Computed values

formula, symmetry, case, method, remark, theoretical band gap [eV]
Cu2HfTe3, C2/m, -, HSE06 with spin-orbit coupling, -, 0.32
GeSi2O6, C2, -, HSE06, -, 6.81
BaCaTi2O6, Pmm2, -, HSE06, -, 3.55
Ra4SnSiS8, Pmc2_1, -, HSE06, -, 3.44
ReGa31Sb8As24, R3m, -, r²SCAN, -, 0.30
Tl2ZnSnTe4, I-42m, -, HSE06, -, 1.02
AsO2 (arsenic dioxide), Pnma, -, HSE06, -, 5.55
ordered In1.5Ga0.5O3, Ia-3, -, G0W0 with spin-orbit coupling, -, 3.07
defect chalcopyrite zinc thiogallate, I-4, -, HSE06, -, 3.55
CsSc3Te4, P6_3/mmc, -, r²SCAN+rVV10, -, 0.00
CaZrGeO5, P-1, -, DD-RSH-CAM with spin-orbit coupling, -, 7.28
Cu6Cd3SnGe2S12, I-42m, -, HSE06, -, 1.40
Pr2Zr3O8Br2, Pbcn, -, HSE06, 4f levels left out, 5.13
Sc2OsSi, Fm-3m, -, r²SCAN+rVV10, -, 0.00
Sr2SnSe4, Ama2, -, HSE06, -, 2.88
BeSnSb2, I-42d, no spin, r²SCAN+rVV10, -, 0.23